First-principles data

Calculations on Bi substituting for Y (12-fold site) in YSi3 in I4/mmm (1 in 8) with LDA (remark: doubtful: it includes the strain energy of another functional's geometry) yield a substitutional energy of 4.70 eV. With PET-MAD-S 1.6 (machine-learned potential), we obtain for indium-site aluminum (next to 4 Po) in AgIn₂Po₃At in No. 1 (1 in 8) a substitutional energy of -0.12 eV.